Calculated properties

Within HSE06 on r²SCAN+rVV10 geometries, a vacuum-separated Hf<sub>0.5</sub>Zr<sub>0.5</sub>O<sub>2</sub> (-101) slab containing 8 cation layers and constructed from the monoclinic structure (space group P21/c) (Hf and Zr in alternate planes, at -3% biaxial strain, bare) (remark: not checked against measurements) is found to have a surface energy γ (mean of both faces, relative to the equally strained crystal) of 1.33 J/m^2, a total energy minus that of the strain-free bulk P21/c structure of 399.5 meV per cation, an energy of the corresponding bulk at the same strain with respect to unstrained monoclinic (P21/c) bulk of 58.5 meV per cation and a magnitude of the vacuum potential step across the slab of 0.00 eV.

a Pca2_1 ZrO<sub>2</sub> (111) slab in vacuum (5 cation layers) (polar axis c, with 1 × (O replaced by N on the positive face and H⁺ added on the negative face) per 46 Å² cell) was studied in PBEsol on r²SCAN+rVV10 geometries (remark: not checked against measurements), where its surface energy γ (mean of both faces, relative to the crystal and free NH3 and H2O at 0 K) equals 1.38 J/m^2, its relative energy (references: monoclinic P21/c bulk, free NH<sub>3</sub> and free H<sub>2</sub>O, 0 K) equals 445.1 meV per cation, its energy of the parent bulk crystal relative to the bulk monoclinic (P21/c) phase equals 52.3 meV per cation and its reaction energy per pair of surface charges added to the bare film, consuming NH<sub>3</sub> and releasing H<sub>2</sub>O (negative = favorable) equals 0.482 eV.

Within r²SCAN+rVV10, a Pca2_1 HfO<sub>2</sub> (110) slab in vacuum (8 cation layers) (polar axis c, with 2 H2O taken up on each face per 36 Å² cell) (remark: this method missed its lab check) is found to have a surface energy γ (mean of both faces, relative to the crystal and free H2O at 0 K) of 0.22 J/m^2 and an energy of adsorption on the initially bare film, per H<sub>2</sub>O (negative when energetically favoured) of -2.115 eV.